Simulation summary

Task: estimate the r2SCAN+SOC result for monoclinic Sr$_{2}$Pt$_{2}$Si$_{3}$Ge$_{3}$ (C2).
Answer: volume 19.5 Å³/atom